Formula & Symmetry & System & Functional & Remark & Formation energy E$_{f}$ [eV] \\
\hline
AsSbSnSr$_{2}$ & P$\bar{1}$, #2 & neutral missing antimony atom ($\mathrm{V_{Sb}}$), 30-atom cell, from the pure elements & optB88-vdW & doubtful: it includes the strain energy of another functional's geometry & 1.47 \\
CaCuSn & P31m, #157 & neutral calcium self-interstitial ($\mathrm{Ca_{i}}$), 27-atom cell, from the pure elements & rVV10 & doubtful: it includes the strain energy of another functional's geometry & 2.68 \\
ThRu4P12 & Im-3 & neutral P vacancy, 34-atom cell, from the pure elements & GGA-PBEsol & - & 3.86 \\
MnO$_{8}$SbSn$_{2}$ & Cmmm, #65 & neutral missing tin atom ($\mathrm{V_{Sn}}$), 24-atom cell, from the pure elements & r²SCAN & - & 8.85 \\
AgCu2VSe4 & P-42m & neutral Ag-on-V antisite, 32-atom cell, from the pure elements & SevenNet-0 (machine-learned potential) & - & 3.36 \\
BaGa$_{6}$Ni$_{4}$ & P$\bar{6}$m2, #187 & neutral barium-on-gallium antisite ($\mathrm{Ba_{Ga}}$) (11-fold site), 33-atom cell, from the pure elements & r2SCAN+rVV10 & - & 2.80 \\
H$_{6}$KRuY & F$\bar{4}$3m, #216 & neutral missing yttrium atom ($\mathrm{V_{Y}}$), 72-atom cell, from the pure elements & GGA-PBEsol & - & 6.49 \\
AsB$_{6}$N$_{3}$P$_{2}$ & P3m1, #156 & neutral nitrogen-on-phosphorus antisite ($\mathrm{N_{P}}$) (site 2 of 2), 48-atom cell, from the pure elements & GGA-PBEsol & - & -1.29 \\
Al$_{4}$Co$_{3}$Cu & P4/mmm, #123 & neutral missing cobalt atom ($\mathrm{V_{Co}}$) (site 2 of 2), 32-atom cell, from the pure elements & PET-OMat-S (machine-learned potential) & - & 1.27 \\
La2Pd4Ge3As & P4mm & neutral La vacancy (next to 4 As, 4 Ge and 8 Pd), 30-atom cell, from the pure elements & HSE & doubtful: it includes the strain energy of another functional's geometry & 5.04 \\
half-Heusler AsHfRh & - & neutral missing hafnium atom ($\mathrm{V_{Hf}}$), 24-atom cell, from the pure elements & GGA-PBEsol & - & 4.54 \\
Zr6TiC7 & R-3m & neutral Zr vacancy (site 1 of 3), 42-atom cell, from the pure elements & HSE & doubtful: it includes the strain energy of another functional's geometry & 10.56 \\
Al$_{2}$CuIr & Cmme, #67 & neutral copper-on-aluminum antisite ($\mathrm{Cu_{Al}}$) (14-fold site), 32-atom cell, from the pure elements & HSE & doubtful: it includes the strain energy of another functional's geometry & 1.57 \\
C$_{5}$NbTa$_{2}$Ti$_{2}$ & R$\bar{3}$m, #166 & neutral missing tantalum atom ($\mathrm{V_{Ta}}$), 40-atom cell, from the pure elements & PET-MAD-S 1.6 (machine-learned potential) & - & 5.64 \\
Ag2HfCl6 & - & neutral Hf vacancy in a sheet, 36-atom cell, from the pure elements & HSE & doubtful: it includes the strain energy of another functional's geometry & 12.10 \\
Al$_{3}$As$_{5}$Ga$_{3}$N & Pm, #6 & neutral missing arsenic atom ($\mathrm{V_{As}}$) (site 4 of 5), 24-atom cell, from the pure elements & optB88-vdW & doubtful: it includes the strain energy of another functional's geometry & 2.10 \\
Ga3Al2N2P3 & Cm & neutral Ga vacancy (site 1 of 3), 30-atom cell, from the pure elements & SevenNet-l3i5+D3(BJ) (machine-learned potential) & - & 2.01 \\
P$_{3}$Ti$_{4}$ & I$\bar{4}$3d, #220 & neutral missing phosphorus atom ($\mathrm{V_{P}}$), 28-atom cell, P-rich & GGA-PBEsol & - & 3.10 \\
Sc2InAl2N5 & Imm2 & neutral Sc-on-Al antisite (site 1 of 2), 50-atom cell, from the pure elements & MACE-MPA-0 (machine-learned potential) & - & -1.45 \\
Cr$_{2}$FeGaN & P4/mmm, #123 & neutral gallium-on-chromium antisite ($\mathrm{Ga_{Cr}}$), 30-atom cell, from the pure elements & r2SCAN+rVV10 & doubtful: the cells may differ in a second way, such as a distortion that only some of them made, so their differences needn't come from the stated change & 1.55 \\
MgO$_{2}$Zn & P6$_{3}$mc, #186 & neutral missing oxygen atom ($\mathrm{V_{O}}$) (next to 3 Mg and 1 Zn), 32-atom cell, from the pure elements & r²SCAN & - & 5.82 \\
RbMnAs & P4/nmm & neutral As vacancy, 24-atom cell, from the pure elements & GGA-PBEsol & doubtful: this method may have relaxed the cell to another structure than the given one & 3.20 \\
AlZn$_{7}$ & Fm$\bar{3}$m, #225 & neutral missing zinc atom ($\mathrm{V_{Zn}}$) (next to 12 Zn), 32-atom cell, Al-rich & DFT-LDA & doubtful: it includes the strain energy of another functional's geometry & 0.58 \\
CuS$_{8}$Sc$_{5}$ & F$\bar{4}$3m, #216 & neutral missing scandium atom ($\mathrm{V_{Sc}}$) (4-fold site), 28-atom cell, from the pure elements & HSE & doubtful: it includes the strain energy of another functional's geometry & 8.79 \\